Simulation summary

Q: What does PBEsol+SOC give for La2AlNiO6 in C2/m?
A: The largest local spin magnetic moment μ_spin is 0.743 μ_B and the maximum on-site orbital magnetic moment (absolute value) is 0.087 μ_B.

Task: estimate the mBJ result for CrAlH6 in R-3.
Answer: largest local spin magnetic moment μ_spin 2.897 μ_B

Q: What does r²SCAN+rVV10 give for CuCrSe2 in R3m?
A: The largest local spin magnetic moment μ_spin is 3.055 μ_B.

Q: What does DFT-r2SCAN give for RuAg3 in P-6m2 (lattice parameters set to RuRh3 values) (remark: doubtful)?
A: The largest local spin magnetic moment μ_spin is 1.194 μ_B.